DFT results

r2SCAN molecular dynamics run on initially clean Mo(100) with 10.1 N atoms added per nm², recoil ejection of N from the surface, outermost N atom with 5 N-Mo bonds to the surface, 7.976 eV recoil along the outward surface normal, 0.79 nm² cell, 0 K, single trajectory finished: restoring force on N at 5.26 fs = 3.47 eV/Å, restoring force on N at 11.23 fs = 4.47 eV/Å, restoring force on N at 17.38 fs = 3.85 eV/Å, restoring force on N at 27.39 fs = 1.91 eV/Å, restoring force on N at 43.31 fs = 0.84 eV/Å, restoring force on N at 62.54 fs = 0.45 eV/Å
r2SCAN molecular dynamics run on initially clean Ru(0001) with 1.3 N atoms added per nm², recoil ejection of N from the surface, outermost N atom with 3 N-Ru bonds to the surface, 6.583 eV recoil along the outward surface normal, 0.76 nm² cell, 0 K, single trajectory finished: restoring force on N at 5.9 fs = 5.37 eV/Å, restoring force on N at 13.69 fs = 4.03 eV/Å, restoring force on N at 26.27 fs = 1.23 eV/Å, restoring force on N at 42.99 fs = 0.45 eV/Å, restoring force on N at 65.45 fs = 0.19 eV/Å